DFT results

[rev-vdW-DF2] MnGeO2 in Cmc21, No. 36, biaxially strained by -1% in the (010) plane: maximum site-projected spin moment = 4.100 μ_B, ΔE vs. the undeformed cell = 1.182 meV atom⁻¹, average in-plane stress (σxx + σyy)/2 (tensile > 0) = -1.211 GPa
[PET-OMat-S (machine-learned potential)] Zr2MnFeIr2Al2 in P-4m2, No. 115: lowest ω_opt(Γ) (< 0 if imaginary) = 104.9 cm-1
[OFR2] NbMoCu3Al3 in Pmm2, +1.2% uniaxial strain along [001]: average DOS within approximately ±0.2 eV of the Fermi level = 0.568 states/eV per atom
[HSE06] Zr3TaNb8 in R3m: formation enthalpy = 0.08 eV/atom
[rVV10] CuSnO2 in Imma, No. 74 (remark: not the ground state): volume = 17.6 Å3/atom
[DD-r2SCANH] C6Cl4S4 in P21/c, No. 14: computed minimum direct band gap = 3.201 eV
[SCAN] indium in I4/mmm, No. 139, uniaxial [001] strain of +3% (remark: doubtful: the k-mesh, or the interpolation on it, may be too coarse): ΔE vs. the undeformed cell = 1.294 meV atom⁻¹, σ (uniaxial, tension positive) = -0.123 GPa
[WC] Cd3ZnSSe3 in P3m1: volume = 25.8 Å3/atom
[r2SCAN] Ag3PSe4 in Pmn21, No. 31, biaxially strained by -0.8% in the (100) plane: average electron effective mass = 0.18 m0
[r2SCAN] hafnon (hafnium orthosilicate), uniaxial [001] strain of +1%: ΔE vs. the undeformed cell = 1.239 meV atom⁻¹, σ (uniaxial, tension positive) = 3.957 GPa
[PBEsol] C11b U2Mo: average DOS within approximately ±0.2 eV of the Fermi level = 2.242 states/eV per atom, average electron speed at the Fermi level = 2.235 10⁵ m/s
[PET-OMat-S (machine-learned potential)] WTiCrC3 in P-6m2, No. 187, P-6m2 ordering, 0% unlike pairs: volume = 9.8 Å3/atom